crystal, symmetry, functional, remark, energy of mixing from Ni3Sb and Cu3Sb in the Pm-3m structure [meV/atom]
orthorhombic copper nickel antimonide Cu3Ni3Sb2, "Fmmm, #69", LDA, doubtful: it includes the strain energy of another functional's geometry, 15.88